Ga7AlSe6S2 (P3m1), neutral Se vacancy (site 6 of 6), 48-atom cell, from the pure elements / PET-OMAD-S+D3(BJ) (machine-learned potential) / energy of formation 2.68 eV
monoclinic Ag2SiTe3 (Cm, monoclinic) / r2SCAN / a-axis lattice constant 7.752 Å / lattice parameter b 13.08 Å / length of lattice vector c 4.353 Å / mass density 5.693 g cm⁻³ / average distance from each atom to its closest neighbor 2.610 Å / mean bond length at the Si site for 4-fold coordination 2.584 Å
monoclinic TaNiRh (C2, monoclinic) / LDA / density of states N(E) averaged over approximately E_F ± 0.4 eV 0.628 states/eV per atom
Sr4CuAg3Zn2 (Cm) / MACE-MPA-0 (machine-learned potential) / G_Hill 12.74 GPa / Young's modulus (Voigt–Reuss–Hill average) 31.70 GPa / highest zone-center phonon frequency of the computed cell 150.0 1/cm / alloy formation enthalpy from the Immm parent compounds Sr2Cu2Zn and Sr2Ag2Zn 5.490 meV/atom / polycrystalline Poisson's ratio ν (Hill average) 0.244 / polycrystalline longitudinal sound velocity 2.666 km/s
tetragonal CrFeCo2 (P4/mmm, tetragonal), neutral Fe monovacancy (V_Fe), 32-atom simulation cell / OFR2 (remark: doubtful) / density of states N(E) averaged over approximately E_F ± 0.4 eV 0.915 states/eV per atom / spin polarisation in the vicinity of the Fermi level -70.36 % / total magnetic moment per cell 12.17 μB / maximum atom-resolved spin moment 2.851 μB
tetragonal Rb4GaI5(100) surface (I4, tetragonal), 16.9-Å-thick slab / HSE06 (remark: doubtful: it includes the strain energy of another functional's geometry) / specific surface energy 0.09 J/m2
rhombohedral MnIr2Al4 (R-3m, rhombohedral) / LDA / net magnetization 0.43 μB per atom
Cd2HgSe2Te (Cm), neutral Hg-on-Cd antisite (next to 2 Se and 2 Te), 36-atom cell, from the pure elements / LDA (remark: doubtful: it includes the strain energy of another functional's geometry) / energy of formation 0.54 eV